hexagonal CaPd₂Au₃ (#191) by r2SCAN => atomic volume 19.5 Å³/atom